Zr-doped polar orthorhombic HfO2 (Pca2₁) with Zr on 50% of cation sites, σ = 0, single SQS configuration, Hf16Zr16O64; hybrid DFT (HSE06); calculated band gap Eg (counting any defect levels) 5.75 eV
gaseous Si(SiH3)Cl3, name: trichloro(silyl)silane; B2GP-PLYP-D3(BJ)//ωB97X-D3(BJ) (remark: not checked against measurements); adiabatic electron affinity Eea 0.54 eV; vertical detachment energy of the anion 2.73 eV